DFT results

According to r2SCAN, CrP2 in Pnnm has a calculated E<sub>gap</sub> of 0.25 eV.